Simulation summary

crystal & case & functional & remark & E(+3/+2) − EV, with EV of amorphous In₂O₃ [eV] & E(+2/+1) − EV, with EV of amorphous In₂O₃ [eV] \\
\hline
In-site Ga with added H close to the a-HfO₂/a-In₂O₃ interface & d_int = 3.1 Å (in a-In₂O₃, from interface #1) & TASK & one site in one model; a metastable level in HSE06; the glass itself may hold the carrier; the same calculation in HSE06 missed its lab check & 1.03 & 0.00 \\